monoclinic Ti₃CrCN₃ in Cm, -3% [001] uniaxial strain, lateral dimensions fixed
functional: PBEsol
mean density of states in a window of roughly ±0.2 eV centred on E_F: 0.266 states/eV per atom
spin polarization near the Fermi level: -46.67 %
maximum spin magnetic moment on a single atom: 1.464 μ_B
strain-induced change in total energy: 15.03 meV/atom
stress along the uniaxial loading direction (positive for tension): -18.13 GPa

Hf2ZrTiO8 in I-42m, -1% uniaxial strain along [110]
functional: PBEsol
remark: doubtful
electron effective mass m*: 2.57 m₀

ordered MoSe₁.₇₅S₀.₂₅, free-standing 2D crystal, ε_biax = -1% in plane
functional: PBE
direction-averaged hole mass m_h (harmonic mean): 0.668 m₀

InGa3Se3S in P3m1, -2.4% biaxial strain in the (0001) plane
functional: LDA
electron effective mass m*: 0.12 m₀

rhombohedral ordered Ge₁.₅Si₁.₅N₄ in R3, +1.5% biaxial strain parallel to (0001)
functional: PBE
lattice parameter along the a axis: 9.582 Å
lattice constant c: 5.758 Å
volumetric mass density: 4.507 g/cm³
average nearest-neighbor distance ⟨d_NN⟩: 1.787 Å
shortest Ge–neighbor distance in the first coordination shell: 1.841 Å
maximum distance from Ge to its first-shell neighbors: 1.886 Å

orthorhombic KAg₂CoO₃ in Pnma
functional: r²SCAN
calculated band gap on the k-point mesh, which may exceed the true gap (0 if below 0.1 eV): 0.78 eV

trigonal NbSi₃C₂Ge₂ in P3m1
functional: LDA
mean atomic volume: 14.5 A^3/atom

marcasite-type ruthenium ditelluride, +3.6% [100] uniaxial strain, lateral dimensions fixed
functional: PBE
lowest Γ-point phonon frequency excluding acoustic modes (imaginary reported as negative): 96.41 cm⁻¹